Computed values

aminated (001) surface of monoclinic HfO2 with 3.8 bridging NH2 and 3.8 bridging OH groups per nm², surface Hf atom (bonded to 5 O and N, and to O of the adsorbate; 1.2 Å below the adsorbate-free surface's top heavy atom) beside the adsorbed product of the step N-H* + MoO2Cl2 → N-MoO2Cl* + HCl, coverage 0.95 per nm²; r2SCAN on r2SCAN+rVV10 geometries (remark: the surface is metastable, as it has a lower form; the product may have lower forms); initial-state Bader charge of Hf (no core hole) 2.61 e; Q_Bader of Hf (final state, incl. core-hole charge) 2.75 e